When ScPt2Zn in I4/mmm (-1.5% uniaxial strain along [100]) is calculated with r²SCAN+SOC, the V/N is 16 Å3/atom.
We ran RPA@r²SCAN on BaSrTi2O6 in Fm-3m and found that its enthalpy of formation is -3.4 eV/atom.
We ran r2SCAN on ZrRhAl2 in Cmcm, #63 and found that its density of electronic states g(E) within roughly 0.2 eV on either side of the Fermi level is 0.541 states/eV per atom.
We ran r2SCAN on TiMoN in P4/nmm, #129 and found that its V/N is 12 Å3/atom.
When InAlPAs in R3m, #160 (-0.5% equibiaxial strain in (0001)) is calculated with PBEsol, the lowest zone-center optical phonon frequency (negative if imaginary) is 59.25 cm^-1, the κl,avg (300 K) is 31.33 W m-1 K-1, the in-plane (⊥ c) lattice thermal conductivity at 300 K is 33.28 W m-1 K-1, the c-axis lattice thermal conductivity at 300 K is 27.41 W m-1 K-1 and the direction-averaged lattice contribution to the thermal conductivity at 300 K with every element isotopically pure is 31.41 W m-1 K-1.
When GaAl3AsSb3 in R3m, #160 is calculated with GW (G0W0@r²SCAN), the calculated E_gap is 1.1 eV.
We ran MS1 on Ca3BeN2O in P4/mmm and found that its conduction-band effective mass is 0.37 m0.
We ran r2SCAN on ScZrSi2P2 in P4mm and found that its density of electronic states g(E) within roughly 0.2 eV on either side of the Fermi level is 0.456 states/eV per atom.